[r²SCAN] CdHgZn₂Te₄ [Pmm2, no. 25], Al-on-Zn substitution, 1 in every 8 substituted (remark: doubtful): substitution energy = 0.79 eV
[HSE] Ru₄FeAl₅ [P4/mmm, no. 123], (110) surface plane, 6.3 Å thick film (remark: doubtful): work function = 4.85 eV
[GGA-PBEsol] SrCuSeF [P4/nmm, no. 129], (100) surface plane, 8.0 Å thick film: electron affinity (EA) = 2.54 eV
[HSE] Ba2TiSe4 [I4/mmm], (100) surface, 9.8 Å film: computed energy gap = 0.93 eV